Computed values

rev-vdW-DF2 run on CO-precovered (3.6 nm⁻²), Si-terminated CoSi2(111) with adsorbed SiH3CH3, cell cross-section 1.12 nm^2 (remark: this method missed its lab check on clean surfaces) finished: binding energy to the surface (negative if bound) = -0.36 eV, change in adsorption energy relative to the clean surface (positive = weaker binding) = -0.08 eV
DFT (PBEsol) run on Pt monomer at a close-packed step on Au(100) (remark: the same calculation in r2SCAN+rVV10 missed its lab check on metal adatoms; the adatom is metastable, as it's lower once it enters or rearranges the surface) finished: E_ads at the step foot (vs. free atom, negative = bound) = -5.346 eV
r2SCAN meta-GGA run on quartz-type GeO2, V(Ge)-H(i) complex, charge -1, C1 symmetry, local vibrational mode: the highest of 5, mainly a stretch of O-H (remark: rough, as the stretch pulls hard on its neighbours) finished: H→D isotope shift of the defect's harmonic vibrational frequency = -756.7 cm^-1, harmonic isotopic frequency ratio ω_H/ωD (D substituted for the H atom of the defect) = 1.368, ¹⁶O → ¹⁸O isotope shift of the harmonic frequency for an O atom 1.02 Å from the defect H atom = -10.1 cm^-1
DD-r2SCAN run on zinc-blende ZnS (space group F-43m), Pb on Zn's site, net spin 1 μB at charge +1 and 0 μB at charge 0 (remark: such barriers missed their lab check, and real ones can be far lower) finished: classical hole trapping barrier from configuration-coordinate potential energy curves, defect charge 0 before capture = 0.70 eV, Eb (Marcus), hole capture, q = 0 = 0.46 eV
LDA on r2SCAN+rVV10 geometries run on a free-standing (001) film of 6 cation layers cut from antipolar orthorhombic (Pbca) Hf0.5Zr0.5O2, indexed on a 10.0 × 5.2 × 5.1 Å cell, Hf and Zr in alternate planes, bare, doped with 2 La for Hf and 1 O vacancy per 53 Å² cell, dopants in the outermost cation layer (remark: not checked against measurements) finished: energy to incorporate lanthanum from hexagonal La2O3 while expelling monoclinic HfO2 = -0.935 eV per La, Δ(E_vac,near − E_vac,far) on doping (faces near to and far from the dopants) = -1.32 eV
rev-vdW-DF2 run on hydroxylated (101) face of α-cristobalite SiO2 with 4.9 OH nm⁻² present as single silanols, band of the C-C stretch of CH3 bonded to C (mixed with the torsion of OH bonded to Si; the lower in wavenumber of 2 such; one mode per cell) at the reacting site after the step O-HfCl3* + tBuOH → O-HfCl2(OtBu)* + HCl (earlier: HfCl4 binds at O-H and loses Cl as HCl), supercell cross-section 1.6 nm² (remark: not checked against measurements; the product may have lower forms) finished: infrared intensity per cell for polarization perpendicular to the surface = 0.4 km/mol
r2SCAN meta-GGA run on amorphous In-Ga oxide (In:Ga = 3:1), O atom (bonded to 2 In and 2 Ga; 3.77 Å from the defect) at interstitial H (charge -1; as a hydroxyl; nearest metals Ga at 2.3 Å, In at 2.4 Å, Ga at 2.6 Å, In at 2.6 Å and In at 3.4 Å) (remark: such values missed their lab check; a learned potential made the glass; it may ionize in a larger cell; metals trap two of the electrons, and in HSE06 such forms are almost never as stable as charge +1) finished: electric quadrupole coupling constant C_Q of the O-17 nucleus = 3.22 MHz, asymmetry parameter of the nuclear quadrupole interaction = 0.25
ωB97M-V//r2SCAN+rVV10 run on YF3(010), reaction Y* + 3 F* + 3 H(Me2amd)(g) → Y vacancy + Y(Me2amd)3(g) + 3 HF(g) (Me2amd = N,N'-dimethylacetamidinate) at a top Y atom (originally bonded to 8 F), 1.66 nm² cell (remark: r2SCAN+rVV10 missed its lab check on which materials etch) finished: ΔE_overall per atom removed = 7.62 eV
HSE06 hybrid DFT run on hafnium zirconium oxide (HfZrO4) (space group Pc), Ag(Hf), polar orthorhombic phase, Hf and Zr in alternate (001) planes, charge 0, spin 1/2, about C1 symmetry, nucleus: O with 2 Zr at 2.09 to 2.10 Å, 1 O at 2.20 Å, 1 Ag at 2.53 Å and 1 Hf at 2.69 Å, with the most spin finished: ¹⁷O A_iso = -43.4 MHz, uniaxial hyperfine constant b of the oxygen-17 nucleus (A∥ = a + 2b) = -92.2 MHz, electric quadrupole interaction constant eQV_zz/h of O-17 = -9.97 MHz, nuclear quadrupole coupling asymmetry η = 0.23, atomic spin population (Voronoi partitioning) = 0.572 electrons, net s-electron spin within the atom's projector augmented-wave sphere = 0.009 electrons
r2SCAN+rVV10 run on short-circuited metal-insulator-metal stack (metal: Al(111), insulator: wurtzite AlN(0001)), 8 cation planes thick, fcc Al strained to fit the film, abrupt single-domain model, polarized from bottom to top, with one N vacancy in the layer of cation plane 4 from the bottom, one per 58 Å², neutral cell, planes counted from the interface that the polarization points away from (remark: not checked against measurements; an electrode reconstructed) finished: defect-induced band-edge shift in cation plane 1 (referenced to EF) = -0.43 eV, defect-induced band-edge shift in cation plane 2 (referenced to EF) = -0.84 eV, defect-induced band-edge shift in cation plane 3 (referenced to EF) = -1.22 eV, defect-induced band-edge shift in cation plane 4 (referenced to EF) = -1.52 eV, defect-induced band-edge shift in cation plane 5 (referenced to EF) = -1.08 eV, defect-induced band-edge shift in cation plane 6 (referenced to EF) = -0.73 eV
r2SCAN meta-GGA run on α-Ga2O3, Ir(Ga) (remark: the spin is unsure) finished: on-site magnetic moment of Ir in the +1 charge state, integrated over the PAW sphere = 0.70 Bohr magnetons
HSE06 hybrid DFT run on hexagonal BN, C(B), spin magnetic moments of 1 and 0 μB in charge states 0 and -1, respectively (remark: such energies were too low in their lab check) finished: optical ionization energy (vertical) for electron detrapping from charge -1 = 1.05 eV, vertical emission energy for radiative hole capture at charge state -1 = 4.50 eV
r2SCAN+rVV10 run on O-covered buckled-dimer Si0.5Ge0.5(100)-p(2×2) (9.8 O per nm², starting from the bare surface), removal of one surface atom as SiO(g), 1.23 nm^2 surface supercell (remark: not checked against measurements; a rebuilt layer, which a real surface needn't reach; an upper bound; one random arrangement of the alloy) finished: energy cost of removal at the easiest site found, with any ligands abstracted from the surface = 4.64 eV
r2SCAN+rVV10//rev-vdW-DF2 run on Al(N(CH3)2)Cl adsorbed on Al/Cu-terminated θ-CuAl2(101) (remark: the same calculation in rev-vdW-DF2 missed its lab check) finished: formation energy w.r.t. Al(s) + CH4(g) + NH3(g) + HCl(g) + H2(g) = -0.96 eV
PBEsol on HSE06 geometries run on 4H-SiC, substitutional F impurity at the C site next to a substitutional vanadium impurity at the Si site, 4H polytype, charge +1, spin 3/2, on the hexagonal site of C and the quasi-cubic site of Si, about C1 symmetry, nucleus: Si with 3 C at 1.85 to 1.87 Å, 3.16 Å from the atom with the most spin (remark: this charge is never the stable one; a state with opposed spins is lower; the ground state is unsure) finished: atomic spin population (Voronoi partitioning) = 0.364 electrons
transition-state theory on rev-vdW-DF2//r2SCAN+rVV10 run on Re(0001) clean surface, reaction N2H4 → NHNH2* + H* (dissociative adsorption), periodic surface cell, 1.05 nm² (remark: r2SCAN+rVV10 missed its lab check on barriers) finished: log10 of the rate coefficient in s⁻¹ for crossing the barrier out of the adsorbed state at 100 °C = 5.0, log10 of the rate coefficient in s⁻¹ for crossing the barrier out of the adsorbed state at 200 °C = 6.7, log10 of the rate coefficient in s⁻¹ for crossing the barrier out of the adsorbed state at 300 °C = 7.9, log10 of the rate coefficient in s⁻¹ for crossing the barrier out of the adsorbed state at 400 °C = 8.7